Computed values

| crystal | symmetry | functional | DOS within ~0.2 eV of EF [states/eV per atom] | spin polarisation in the vicinity of the Fermi level [%] | largest atomic spin magnetic moment [μ_B] |
|---|---|---|---|---|---|
| intermetallic Ru3Co | #44 | HSE03 | 0.721 | -6.43 | 2.095 |